DFT results

zinc-blende GaSb, Co interstitial defect by DD-RSH-CAM (remark: this charge state isn't settled) => shortest Co–Ga separation, defect charge +1 2.68 angstrom